Computed values

Compound & Space group & Case & Theory & Surface energy [J/m2] \\
\hline
Ni4Rh5 & I4/mmm & (001) surface plane, 7.3 Å thick film & PET-OMat-S (machine-learned potential) & 2.23 \\